Simulation summary

When a neutral vacant K site in WK2Cl6 (Fm-3m, cubic) (36-atom supercell) is calculated with DFT-PBEsol, the mean outward relaxation of the nearest neighbours around the defect is 0.025 Å and the displacement d_max of the most displaced host atom is 0.034 Å.
We ran DFT-PBEsol on neutral Si on the C site in Si2CO6 (C2, monoclinic) (36-atom supercell) and found that its mean outward relaxation of the nearest neighbours around the defect is 0.217 Å and its displacement d_max of the most displaced host atom is 0.227 Å.
We ran DFT-PBEsol on neutral Ge on the Hf site in HfGeO4 (Cmmm, orthorhombic) (24-atom supercell, -0.8% in-plane biaxial strain, (010)-oriented in the ordered crystal's frame) and found that its mean outward relaxation of the nearest neighbours around the defect is -0.106 Å and its displacement d_max of the most displaced host atom is 0.143 Å.
When a neutral vacant Cd site (next to 4 Te) in Hg2Cd2SeTe3 (R3m, rhombohedral) (32-atom supercell) is calculated with DFT (r2SCAN), the mean outward relaxation of the nearest neighbours around the defect is -0.240 Å and the displacement d_max of the most displaced host atom is 0.296 Å.
When neutral Ti on the Nb site in Co4NbTi (F-43m, cubic) (24-atom supercell) is calculated with DFT-PBEsol, the mean outward relaxation of the nearest neighbours around the defect is -0.009 Å and the displacement d_max of the most displaced host atom is 0.026 Å.
We ran rev-vdW-DF2 on a neutral vacant Te site in MoSeTe (P-3m1, trigonal) (24-atom supercell) and found that its mean outward relaxation of the nearest neighbours around the defect is -0.059 Å and its displacement d_max of the most displaced host atom is 0.088 Å.
When a neutral vacant O site (site 4 of 4) in ordered Cd0.25Zn0.75O (P3m1, trigonal) (32-atom supercell) is calculated with DFT-PBE, the mean outward relaxation of the nearest neighbours around the defect is -0.121 Å and the displacement d_max of the most displaced host atom is 0.298 Å.
When a neutral N vacancy (next to 4 Ge) in Ge5SiN8 (R-3m) (28-atom cell) is calculated with DFT-PBEsol, the mean outward relaxation of the nearest neighbours around the defect is -0.027 Å and the displacement d_max of the most displaced host atom is 0.161 Å.
We ran DFT-PBEsol on a neutral V vacancy in TaNbVN3 (P3m1) (24-atom cell) and found that its mean outward relaxation of the nearest neighbours around the defect is 0.109 Å and its displacement d_max of the most displaced host atom is 0.116 Å.
When neutral Ge on the Sn site in ordered Sn0.5Ge0.5O (P4/nmm, tetragonal) (32-atom supercell) is calculated with rev-vdW-DF2, the mean outward relaxation of the nearest neighbours around the defect is -0.063 Å and the displacement d_max of the most displaced host atom is 0.063 Å.
When a neutral vacant Sn site in antifluorite SnMg2 (24-atom supercell) is calculated with DFT-PBEsol, the mean outward relaxation of the nearest neighbours around the defect is -0.103 Å and the displacement d_max of the most displaced host atom is 0.103 Å.
We ran DFT-PBE on neutral Fe on the Sc site in LiNbO3-type FeScO3 (40-atom supercell) and found that its mean outward relaxation of the nearest neighbours around the defect is -0.061 Å and its displacement d_max of the most displaced host atom is 0.113 Å.
When a neutral Mg vacancy in Mg (Fm-3m) (27-atom cell) is calculated with DFT-PBEsol, the mean outward relaxation of the nearest neighbours around the defect is -0.031 Å and the displacement d_max of the most displaced host atom is 0.031 Å.
When a neutral vacant C site (next to 6 Nb) in Nb3HfC4 (R-3m, rhombohedral) (32-atom supercell) is calculated with DFT-PBEsol, the mean outward relaxation of the nearest neighbours around the defect is 0.062 Å and the displacement d_max of the most displaced host atom is 0.068 Å.
When neutral Mn on the P site in MnP (Pnma, orthorhombic) (32-atom supercell) is calculated with DFT-PBEsol (remark: doubtful), the mean outward relaxation of the nearest neighbours around the defect is 0.012 Å and the displacement d_max of the most displaced host atom is 0.129 Å.
When a neutral Sb vacancy (next to 2 Se and 4 Te) in Sb4SeTe5 (P-1) (30-atom cell) is calculated with PBE+D3(BJ), the mean outward relaxation of the nearest neighbours around the defect is -0.027 Å and the displacement d_max of the most displaced host atom is 0.319 Å.